PBEsol run on Si at the Σ5 (001) twist grain boundary in fcc Al, one solute atom per 0.80 nm² (remark: the same calculation in r2SCAN missed its lab check) finished: solute segregation energy to the lowest-energy site from a substitutional site in bulk Al (negative if bound) = -0.20 eV